Computed values

ordered Hf0.5Ti0.5S2 (space group #12) was studied in r²SCAN+SOC (remark: The undoped crystal's own electrons and holes change the coefficient by 10 μV/K or more up to 10¹⁸ per cm³ at 600 K and up to 10¹⁹ at 900 K, and the second set's often at heavier doping and lower temperature too. Those values hang on the gap, and on giving electrons and holes the same relaxation time. r2SCAN usually makes a gap too narrow. HSE06 gives these bands a gap of 1.09 eV), where its intrinsic thermopower along the third most conductive direction at 300 K equals -56 μV K⁻¹, its intrinsic thermopower along the third most conductive direction at 600 K equals 14 μV K⁻¹ and its intrinsic thermopower along the third most conductive direction at 900 K equals 60 μV K⁻¹.
Within r²SCAN+SOC, NbIrSi (space group #62) (remark: The undoped crystal's own electrons and holes change the coefficient by 10 μV/K or more up to 10²¹ per cm³ at 300 K, up to 10²¹ at 600 K and up to 10²¹ at 900 K, and the second set's often at heavier doping and lower temperature too. Those values, of which some even have their sign reversed, hang on the overlap, and on giving electrons and holes the same relaxation time. HSE06 gives these bands no gap) is found to have a S_c (undoped, 300 K) of 11 μV K⁻¹, a S_c (undoped, 600 K) of 14 μV K⁻¹ and a S_c (undoped, 900 K) of 10 μV K⁻¹.
Cu2MgSnTe4 (space group #82) was studied in HSE06+SOC, where its Seebeck coefficient S_a of the undoped material at 300 K equals -288 μV K⁻¹, its Seebeck coefficient S_a of the undoped material at 600 K equals -178 μV K⁻¹, its Seebeck coefficient S_a of the undoped material at 900 K equals -124 μV K⁻¹, its S_c (undoped, 300 K) equals -156 μV K⁻¹, its S_c (undoped, 600 K) equals -49 μV K⁻¹ and its S_c (undoped, 900 K) equals 28 μV K⁻¹.
Within HSE06+SOC, Al2CTe (space group #122) is found to have a Seebeck coefficient S_a of the undoped material at 900 K of -440 μV K⁻¹ and a S_c (undoped, 900 K) of -126 μV K⁻¹.